| Compound | Symmetry | System | Functional | Remark | Result |
|---|---|---|---|---|---|
| Ge₂Si₁₃C | Cm | point defect As(Si) (site 13 of 13), 1 of 39 replaced | PET-OMat-S (machine-learned potential) | - | energy of substitution 0.13 eV |
| Cd₅S₂Se₂Te | P1 | neutral point defect V(Cd) (next to 3 S and 1 Se), relative to the pure elements, supercell of 30 atoms | r2SCAN meta-GGA | doubtful | defect formation energy 3.96 eV |
| (010)-oriented MgHgZnS₃ surface | Imm2 | d_slab = 4.0 Å | SG4 | doubtful: it includes the strain energy of another functional's geometry | surface formation energy 0.32 J/m² |
| Al₃B₂P₄As | Cm | - | DFT-LDA | doubtful | average electron effective mass 0.34 m₀ |
| (010)-oriented Fr₂Na₃Br₅ surface | C2/m | d_slab = 4.7 Å | HSE06 hybrid DFT | - | E_vac − E_VBM 6.23 eV |
| KHSe₃ | P1̄ | neutral point defect V(Se) (4-fold site), 30-atom supercell | HSE06 hybrid DFT | - | calculated largest gap near EF 1.842 eV; calculated E_LUMO − E_HOMO 1.842 eV |
| Pd2Au5Ag2 | C2/m | - | PET-OMAD-S (machine-learned potential) | - | Voigt–Reuss–Hill shear modulus 38.39 GPa; isotropic Young's modulus in the Voigt–Reuss–Hill (VRH) scheme 106.4 GPa; VRH Poisson's ratio 0.386; polycrystalline longitudinal elastic wave velocity vl 3.593 km s⁻¹; polycrystalline transverse sound velocity 1.547 km s⁻¹; ΘD (elastic) 205.4 K |
| Cd₅S₃Se₂ | Immm | neutral point defect V(S) (site 2 of 2), relative to the pure elements, supercell of 30 atoms | PET-OMat-S+D3(BJ) (machine-learned potential) | - | defect formation energy 2.52 eV |
| Ag₂F₅ | P1̄ | - | HSE06 hybrid DFT | - | density of states within about 0.4 eV of the Fermi energy 0.091 states/eV per atom |
| MgYTl | - | (101̄0) slab, t ≈ 13 Å, outermost Tl atoms replaced with Al | r2SCAN+rVV10 | - | WF 3.42 eV |
| BaSbP₂ | C2/m | - | vdW-DF3-opt2 | - | atomic volume 27.3 Å3/atom |
| (101)-oriented BaNiAuP surface | P4/nmm | d_slab = 3.7 Å | r2SCAN+SOC | doubtful: it includes the strain energy of another functional's geometry | surface formation energy 0.72 J/m² |
| Mg₆Sc₆ZrTi₂ | Fmmm | - | r2SCAN meta-GGA | - | E_f -0.03 eV per atom |
| IrRuRh₄Ni₂Al₈ | Imm2 | - | r2SCAN meta-GGA | - | E_f -0.98 eV per atom |
| In₃Ga₂P₂Sb₃ | C2 | neutral point defect V(Ga), relative to the pure elements, supercell of 30 atoms | r2SCAN meta-GGA | - | defect formation energy 3.06 eV |
| (101̄0)-oriented Zn₃Se₂Te surface | P6₃mc | d_slab = 10.6 Å | HSE06 hybrid DFT | - | calculated Eg^dir 2.198 eV |